First-principles data

| formula | system | functional | remark | sole stable charge state within the Al0.25Ga0.75N band gap [e] |
|---|---|---|---|---|
| N dangling bond (backed by three Ga) with added H near the interface of Al2O3 on Al0.25Ga0.75N(0001) | 1.2 Å into the Al0.25Ga0.75N from interface 2, the N face, (000-1), of Al0.25Ga0.75N against Al2O3 | hybrid DFT (HSE06) | one site in one model; shallow levels aren't counted; a lower structure may be missing | 0.00 |